DFT results

Ge$_6$MoTi$_2$ (001) surface [C222], 13.4 Å film | DFT-HSE06 | density of states within about 0.2 eV of the Fermi energy 0.524 states/eV per atom
rutile tungsten dioxide (101) surface, 9.4 Å film | DFT-r2SCAN | density of states within about 0.2 eV of the Fermi energy 0.149 states/eV per atom
TiTaMnIr [F-43m], (110) surface, 4.3 Å film | DFT-PBEsol | density of states within about 0.2 eV of the Fermi energy 0.967 states/eV per atom
Mn2Ge [P-62m] | DFT-r2SCAN | density of states within about 0.2 eV of the Fermi energy 0.426 states/eV per atom | spin polarization near the Fermi level -57.59 % | modulus of rigidity (Hill average) 64.37 GPa | Young's modulus (Voigt–Reuss–Hill average) 163.9 GPa | single-crystal elastic constant C11 216.4 GPa | single-crystal elastic constant C12 64.63 GPa